Simulation summary

1. Al₂Nb₂Ti₃ (#166): GAM formation energy -0.24 eV/atom
2. Mg2NiS4 (Imma): PBEsol formation energy -0.76 eV/atom